crystal  space group  system  method  remark  result
CsTlClI  P4mm  (110) surface, 6.8 Å film  DFT (r2SCAN)  doubtful: it includes the strain energy of another functional's geometry  γ_surf 0.08 J m⁻²
Al2SeS  -  substitutional arsenic impurity at the sulfur site (As_{S}) in a sheet, substitution level 1/8  DFT (PBEsol)  -  ionization potential (IP) 5.51 eV
InGa3As4  P-43m  neutral As vacancy, 32-atom cell, from the pure elements  DFT (PBEsol)  -  formation energy E_f 2.70 eV
MgZn3S2Te2  P3m1  (11-20) slab, 6.3 Å thick film  DFT (PBE)  -  mean nearest-neighbor separation 2.439 Å; film thickness (nucleus to nucleus) 4.816 Å; shortest interatomic distance d_min 2.263 Å
Pb4S2SeTe  R3m  -  PET-OMAD-S (machine-learned potential)  -  elastic constant C44 43.46 GPa; Poisson's ratio (Voigt–Reuss–Hill average) 0.287; longitudinal wave velocity of the polycrystalline aggregate 3.158 km s⁻¹; polycrystalline transverse sound velocity 1.725 km s⁻¹; Debye temperature (elastic) 188.2 K
CdZnSe2  P-4m2  -  DFT (PBE)  -  atomic volume 26.6 Å^3/atom
GaAl2AsSb2  P3m1  (11-20) surface, 4.3 Å film  revPBE  doubtful: it includes the strain energy of another functional's geometry  γ_surf 0.36 J m⁻²
TiCoSi  P-62m  (10-10) slab, 5.2 Å thick film  DFT (PBE)  -  γ_surf 2.84 J m⁻²